Computed values

r²SCAN with HSE06 band edges predicts that a Be monovacancy (V(Be)) in monoclinic BeSiAsP (space group Cc) (in the growth environment that most promotes this defect) (remark: further charges may be stable) has a formation energy with Fermi level in mid gap of 2.24 eV.

r²SCAN with HSE06 band edges gives vanadium replacing Li in tetragonal LiBeP (space group P4/nmm) (in the growth environment that most promotes this defect) a formation energy with Fermi level in mid gap of 1.33 eV.

r²SCAN with HSE06 band edges predicts that P replacing In (P(In)) in bixbyite In2O3 (space group Ia-3) (position 24d, fractional coordinates 0.28, 0, 0.25, growth limit with the lowest E_form for this defect) (remark: further charges may be stable) has a formation energy with Fermi level in mid gap of -0.94 eV.

r²SCAN with HSE06 band edges gives Al replacing Mg (Al(Mg)) in rhombohedral MgCdO2 (space group R3m) (in the growth environment that most promotes this defect) a formation energy with Fermi level in mid gap of -0.97 eV.